{"compound": "monoclinic HfO2", "space_group": "P2_1/c, No. 14", "system": "W interstitial", "method": "DD-RSH-CAM", "remark": "a lower state may be missing; this method missed its lab check", "q_min (lowest stable charge state) [e]": -2}
{"compound": "ferroelectric TaLiO3", "system": "Mn at the Ta position", "method": "DFT-HSE06", "remark": "a charge may not be stable; a further charge may be stable; this method missed its lab check", "q_min (lowest stable charge state) [e]": -3}
{"compound": "tetragonal BaTiO3", "space_group": "P4mm", "system": "interstitial Pt", "method": "DFT-HSE06", "remark": "the perfect host is probably unstable at 0 K; a lower state may be missing; a further charge may be stable; this method missed its lab check", "q_min (lowest stable charge state) [e]": 0.00}